{"compound": "Na2O2 (sodium peroxide)", "space_group": "P-62m", "method": "r²SCAN shifted to the HSE06 gap", "direct-transition absorption onset at α = 1 × 10⁴ cm⁻¹ [eV]": 4.43, "theoretical energy difference ΔE (absorption onset minus band gap) [eV]": 0.48, "direct-transition absorption onset at α = 10 × 10⁴ cm⁻¹ [eV]": 8.22, "coefficient of direct absorption for 589 nm light [per μm]": 0.00, "theoretical maximum power conversion efficiency of a 0.5 μm thick solar cell from direct absorption [%]": 0.0}
{"compound": "beta-chromium(III) phosphate", "space_group": "Cmcm", "method": "r²SCAN+U shifted to the HSE06 gap", "direct-transition absorption onset at α = 1 × 10⁴ cm⁻¹ [eV]": 4.44, "theoretical energy difference ΔE (absorption onset minus band gap) [eV]": 0.12, "direct-transition absorption onset at α = 10 × 10⁴ cm⁻¹ [eV]": 5.64, "coefficient of direct absorption for 589 nm light [per μm]": 0.00, "theoretical maximum power conversion efficiency of a 0.5 μm thick solar cell from direct absorption [%]": 0.0}
{"compound": "C28H26N4O8", "space_group": "P-1", "method": "r²SCAN+rVV10 shifted to the HSE06 gap", "direct-transition absorption onset at α = 1 × 10⁴ cm⁻¹ [eV]": 4.26, "theoretical energy difference ΔE (absorption onset minus band gap) [eV]": 0.05, "direct-transition absorption onset at α = 10 × 10⁴ cm⁻¹ [eV]": 4.77, "coefficient of direct absorption for 589 nm light [per μm]": 0.00, "theoretical maximum power conversion efficiency of a 0.5 μm thick solar cell from direct absorption [%]": 0.0}
{"compound": "NaUO2F2", "space_group": "P21/c", "method": "r²SCAN+U shifted to the HSE06 gap", "direct-transition absorption onset at α = 1 × 10⁴ cm⁻¹ [eV]": 4.10, "theoretical energy difference ΔE (absorption onset minus band gap) [eV]": 0.17, "direct-transition absorption onset at α = 10 × 10⁴ cm⁻¹ [eV]": 5.23, "coefficient of direct absorption for 589 nm light [per μm]": 0.00, "theoretical maximum power conversion efficiency of a 0.5 μm thick solar cell from direct absorption [%]": 0.0}
{"compound": "Na2Cr(CO3)(PO4)", "space_group": "P21/m", "method": "r²SCAN+U shifted to the HSE06 gap", "direct-transition absorption onset at α = 1 × 10⁴ cm⁻¹ [eV]": 5.52, "theoretical energy difference ΔE (absorption onset minus band gap) [eV]": 0.22, "direct-transition absorption onset at α = 10 × 10⁴ cm⁻¹ [eV]": 6.07, "coefficient of direct absorption for 589 nm light [per μm]": 0.00, "theoretical maximum power conversion efficiency of a 0.5 μm thick solar cell from direct absorption [%]": 0.0}
{"compound": "MnTe6O13", "space_group": "R-3", "method": "r²SCAN+U shifted to the HSE06 gap", "direct-transition absorption onset at α = 1 × 10⁴ cm⁻¹ [eV]": 3.61, "theoretical energy difference ΔE (absorption onset minus band gap) [eV]": 0.08, "direct-transition absorption onset at α = 10 × 10⁴ cm⁻¹ [eV]": 4.46, "coefficient of direct absorption for 589 nm light [per μm]": 0.00, "theoretical maximum power conversion efficiency of a 0.5 μm thick solar cell from direct absorption [%]": 0.9}
{"compound": "C5H5O4Cl", "space_group": "P-1", "method": "r²SCAN+rVV10 shifted to the HSE06 gap", "direct-transition absorption onset at α = 1 × 10⁴ cm⁻¹ [eV]": 4.73, "theoretical energy difference ΔE (absorption onset minus band gap) [eV]": 0.04, "direct-transition absorption onset at α = 10 × 10⁴ cm⁻¹ [eV]": 4.73, "coefficient of direct absorption for 589 nm light [per μm]": 0.00, "theoretical maximum power conversion efficiency of a 0.5 μm thick solar cell from direct absorption [%]": 0.0}
{"compound": "C15H18O3S2", "space_group": "Cc", "method": "r²SCAN+rVV10 shifted to the HSE06 gap", "direct-transition absorption onset at α = 1 × 10⁴ cm⁻¹ [eV]": 3.47, "theoretical energy difference ΔE (absorption onset minus band gap) [eV]": 0.00, "direct-transition absorption onset at α = 10 × 10⁴ cm⁻¹ [eV]": 3.49, "coefficient of direct absorption for 589 nm light [per μm]": 0.00, "theoretical maximum power conversion efficiency of a 0.5 μm thick solar cell from direct absorption [%]": 1.3}
{"compound": "KMn(HSO4)(SO4)·2H2O", "space_group": "P1", "method": "r²SCAN+U shifted to the HSE06 gap", "direct-transition absorption onset at α = 1 × 10⁴ cm⁻¹ [eV]": 7.62, "theoretical energy difference ΔE (absorption onset minus band gap) [eV]": 1.87, "direct-transition absorption onset at α = 10 × 10⁴ cm⁻¹ [eV]": 7.95, "coefficient of direct absorption for 589 nm light [per μm]": 0.00, "theoretical maximum power conversion efficiency of a 0.5 μm thick solar cell from direct absorption [%]": 0.0}
{"compound": "KTlZnF6", "space_group": "P-31c", "method": "r²SCAN shifted to the HSE06 gap", "direct-transition absorption onset at α = 1 × 10⁴ cm⁻¹ [eV]": 5.68, "theoretical energy difference ΔE (absorption onset minus band gap) [eV]": 0.54, "direct-transition absorption onset at α = 10 × 10⁴ cm⁻¹ [eV]": 6.74, "coefficient of direct absorption for 589 nm light [per μm]": 0.00, "theoretical maximum power conversion efficiency of a 0.5 μm thick solar cell from direct absorption [%]": 0.0}
{"compound": "BiCo2F9 (bismuth cobalt fluoride)", "space_group": "C2", "method": "r²SCAN+U shifted to the HSE06 gap", "direct-transition absorption onset at α = 1 × 10⁴ cm⁻¹ [eV]": 3.35, "theoretical energy difference ΔE (absorption onset minus band gap) [eV]": 0.03, "direct-transition absorption onset at α = 10 × 10⁴ cm⁻¹ [eV]": 3.47, "coefficient of direct absorption for 589 nm light [per μm]": 0.00, "theoretical maximum power conversion efficiency of a 0.5 μm thick solar cell from direct absorption [%]": 1.8}
{"compound": "HgCdRe2O8 (mercury cadmium rhenium oxide)", "space_group": "C2/m", "method": "r²SCAN+rVV10 shifted to the HSE06 gap", "direct-transition absorption onset at α = 1 × 10⁴ cm⁻¹ [eV]": 3.70, "theoretical energy difference ΔE (absorption onset minus band gap) [eV]": 0.12, "direct-transition absorption onset at α = 10 × 10⁴ cm⁻¹ [eV]": 4.78, "coefficient of direct absorption for 589 nm light [per μm]": 0.00, "theoretical maximum power conversion efficiency of a 0.5 μm thick solar cell from direct absorption [%]": 0.5}
{"compound": "NaNpO4 (sodium neptunium oxide)", "space_group": "Cmmm", "method": "r²SCAN shifted to the HSE06 gap", "direct-transition absorption onset at α = 1 × 10⁴ cm⁻¹ [eV]": 2.90, "theoretical energy difference ΔE (absorption onset minus band gap) [eV]": 0.11, "direct-transition absorption onset at α = 10 × 10⁴ cm⁻¹ [eV]": 3.21, "coefficient of direct absorption for 589 nm light [per μm]": 0.00, "theoretical maximum power conversion efficiency of a 0.5 μm thick solar cell from direct absorption [%]": 5.7}
{"compound": "C13H9NO2", "space_group": "P21", "method": "r²SCAN+rVV10 shifted to the HSE06 gap", "direct-transition absorption onset at α = 1 × 10⁴ cm⁻¹ [eV]": 3.60, "theoretical energy difference ΔE (absorption onset minus band gap) [eV]": 0.00, "direct-transition absorption onset at α = 10 × 10⁴ cm⁻¹ [eV]": 3.60, "coefficient of direct absorption for 589 nm light [per μm]": 0.00, "theoretical maximum power conversion efficiency of a 0.5 μm thick solar cell from direct absorption [%]": 0.9}
{"compound": "C10H5F4MnO2", "space_group": "P-1", "method": "r²SCAN+rVV10 shifted to the HSE06 gap", "direct-transition absorption onset at α = 1 × 10⁴ cm⁻¹ [eV]": 4.77, "theoretical energy difference ΔE (absorption onset minus band gap) [eV]": 0.00, "direct-transition absorption onset at α = 10 × 10⁴ cm⁻¹ [eV]": 5.73, "coefficient of direct absorption for 589 nm light [per μm]": 0.00, "theoretical maximum power conversion efficiency of a 0.5 μm thick solar cell from direct absorption [%]": 0.0}
{"compound": "Tl2ReBr2F4", "space_group": "C2/m", "method": "r²SCAN+rVV10 shifted to the HSE06 gap", "direct-transition absorption onset at α = 1 × 10⁴ cm⁻¹ [eV]": 3.25, "theoretical energy difference ΔE (absorption onset minus band gap) [eV]": 0.10, "direct-transition absorption onset at α = 10 × 10⁴ cm⁻¹ [eV]": 4.81, "coefficient of direct absorption for 589 nm light [per μm]": 0.00, "theoretical maximum power conversion efficiency of a 0.5 μm thick solar cell from direct absorption [%]": 1.5}